DFT results

BeSnP2 (I-42d) | r2SCAN | isochoric specific heat at 298 K: 0.429 J/(g K)